{"formula": "rhombohedral Al31 Ir32 Zn1", "sg": "R3m, No. 160", "xc": "r2SCAN", "magnetic moment [μB per atom]": 0.00}
{"formula": "LiSr4AgAs2Se2", "sg": "Pmmn", "xc": "HSE06", "magnetic moment [μB per atom]": 0.00}
{"formula": "hexagonal Ca3 Pd2 Rh1 Sr3", "sg": "P-6, No. 174", "xc": "r2SCAN", "magnetic moment [μB per atom]": 0.00}
{"formula": "triclinic Fe2 O5 Te1", "sg": "P-1, No. 2", "xc": "r2SCAN+U", "magnetic moment [μB per atom]": 0.00}
{"formula": "monoclinic Li3 Mn3 O8", "sg": "C2/c, No. 15", "xc": "r2SCAN", "magnetic moment [μB per atom]": 0.57}
{"formula": "tetragonal Mn1 Sb1 Ti1", "sg": "P4/nmm, No. 129", "xc": "r2SCAN", "magnetic moment [μB per atom]": 0.00}
{"formula": "orthorhombic O1 Pb1", "sg": "Imma, No. 74", "xc": "HSE06", "magnetic moment [μB per atom]": 0.00}
{"formula": "Al4Si33C36", "sg": "P3m1", "xc": "r2SCAN", "magnetic moment [μB per atom]": 0.00}